[r2SCAN meta-GGA] Zr3TiSb4 [R3]: rigidity modulus = 59.0 GPa, Young's modulus of elasticity = 150 GPa, Poisson ratio = 0.27, ρ = 7.59 g/cm³, bulk modulus B = 109 GPa, universal anisotropy index A^U = 0.23
[r2SCAN+U] Co(VO)2(PO4)2·4H2O [#2]: average electron effective mass = 32.00 m0
[r2SCAN shifted to the HSE06 gap] Mg2SiS4 [#121]: ordinary refractive index at 589 nm = 2.08, RI at 589 nm (along c) = 2.05
[r2SCAN meta-GGA] RuRhPt2 [#160]: ρλ along the worst axis = 7.78 ×10⁻¹⁶ Ω m²
[r2SCAN meta-GGA] Mg4Au2Ga3 [P-1]: plasma energy = 5.63 eV, Fermi velocity vF (rms) = 9.22 ×10⁵ m/s, ρ0λ product = 15.1 ×10⁻¹⁶ Ω m², smallest intraband plasma frequency = 4.90 eV, largest principal plasma frequency = 6.25 eV, ρ0λ along the best axis = 12.7 ×10⁻¹⁶ Ω m²
[r2SCAN+U] K2Na2NpO4 [#12]: Np–O nearest-neighbor distance = 2.21 Å, Na–O nearest-neighbor distance = 2.29 Å, K–O nearest-neighbor distance = 2.67 Å
[r2SCAN meta-GGA] Na2CdZrS4 [#10]: r2SCAN Eg w/o SOC = 1.12 eV
[r2SCAN meta-GGA] Ir3Zn5 [I4/mmm]: E_form = -0.22 eV per atom
[r2SCAN meta-GGA] Ti5Bi2As2 [#64]: E_form = -0.61 eV per atom
[r2SCAN meta-GGA] Zr5NiSn3 [#193]: E_form = -0.61 eV per atom
[r2SCAN meta-GGA] CaCuGe3 [#10]: imaginary part of the interband dielectric function at 3 eV = 18, imaginary part of the interband dielectric function at 5 eV = 7.6
[r2SCAN meta-GGA] Nb3MoGa2C2 [P3m1]: EFG Vzz (Mo) = -1.14 ×10²¹ V/m², asymmetry parameter η of the Mo EFG tensor = 0.00, Mo quadrupolar coupling constant CQ (absolute value) = 0.609 MHz, Mo NQR frequency ν_NQR (highest line) = 0.183 MHz